First-principles data

We ran PET-OMAD-S+D3(BJ) (machine-learned potential) on trigonal BaMg₂Sb₂ (P-3m1) ((0001) biaxial strain, ε = +0.8%) and found that its ΔE vs. the undeformed cell is 0.968 meV per atom and its avg. in-plane stress (+ = tension) is 0.627 GPa.
When orthorhombic SiC (Cmmm) (strained +2.25% in shear between [010] and [100]) is calculated with GFN1-xTB (tight binding), the ΔE vs. the undeformed cell is 0.321 meV per atom and the tangential stress is 0.303 GPa.
When zinc-blende InP (F-43m) (-3% uniaxial strain along [001]) is calculated with Vashishta (force field), the ΔE vs. the undeformed cell is 4.206 meV per atom and the longitudinal stress in uniaxial tension (+) or compression (−) is -1.710 GPa.
We ran GFN1-xTB (tight binding) on trigonal Ge₃Si (P3m1) ((0001) biaxial strain, ε = -3%) and found that its ΔE vs. the undeformed cell is 22.40 meV per atom and its avg. in-plane stress (+ = tension) is -5.222 GPa.
When wurtzite AlN (P6₃mc) (+1.2% axial strain in the [1-100] direction) is calculated with MACE-MPA-0+D3(BJ) (machine-learned potential), the ΔE vs. the undeformed cell is 1.400 meV per atom and the longitudinal stress in uniaxial tension (+) or compression (−) is 3.613 GPa.
We ran MACE-MPA-0+D3(BJ) (machine-learned potential) on wurtzite BP ((11-20) biaxial strain, ε = +2.4%) and found that its ΔE vs. the undeformed cell is 13.96 meV per atom and its avg. in-plane stress (+ = tension) is 7.895 GPa.
When cubic Mg₂Si (-0.75% axial strain in the [110] direction) is calculated with r2SCAN, the ΔE vs. the undeformed cell is 0.451 meV per atom and the longitudinal stress in uniaxial tension (+) or compression (−) is -0.911 GPa.
We ran PBEsol on hexagonal InGaO₃ (-0.8% axial strain in the [0001] direction) and found that its ΔE vs. the undeformed cell is 0.490 meV per atom and its longitudinal stress in uniaxial tension (+) or compression (−) is -1.555 GPa.
When rutile IrO₂ ((001) biaxial strain, ε = -1.2%) is calculated with MACE-MPA-0 (machine-learned potential), the ΔE vs. the undeformed cell is 4.009 meV per atom and the avg. in-plane stress (+ = tension) is -4.939 GPa.
We ran PET-OMat-S (machine-learned potential) on hexagonal KZnAs (P6₃/mmc) (+1.5% axial strain in the [0001] direction) and found that its ΔE vs. the undeformed cell is 0.716 meV per atom and its longitudinal stress in uniaxial tension (+) or compression (−) is 0.544 GPa.
When tetragonal InBN₂ (P-4m2) ((001) biaxial strain, ε = -2%) is calculated with PET-OMat-S (machine-learned potential), the ΔE vs. the undeformed cell is 8.612 meV per atom and the avg. in-plane stress (+ = tension) is -6.910 GPa.
We ran LDA on rhombohedral InAlN₂ (R-3m) (strained +2.25% in shear between [1-100] and [0001]) and found that its ΔE vs. the undeformed cell is 2.100 meV per atom and its tangential stress is 2.917 GPa.
When tetragonal Zn₂SeTe (P-4m2) ((001) biaxial strain, ε = -3.6%) is calculated with MACE-MPA-0 (machine-learned potential), the ΔE vs. the undeformed cell is 13.52 meV per atom and the avg. in-plane stress (+ = tension) is -2.299 GPa.
When antifluorite Na₂S (biaxially strained by +2% in the (001) plane, cell otherwise fixed) is calculated with PBEsol, the ΔE vs. the undeformed cell is 3.429 meV per atom and the avg. in-plane stress (+ = tension) is 1.337 GPa.
When rock-salt CaSe (Fm-3m) (+3% uniaxial strain along [001]) is calculated with MACE-MPA-0+D3(BJ) (machine-learned potential), the ΔE vs. the undeformed cell is 7.375 meV per atom and the longitudinal stress in uniaxial tension (+) or compression (−) is 2.907 GPa.
We ran EAM (force field) on body-centered cubic Na ((110) biaxial strain, ε = -0.5%) and found that its ΔE vs. the undeformed cell is 0.091 meV per atom and its avg. in-plane stress (+ = tension) is -0.074 GPa.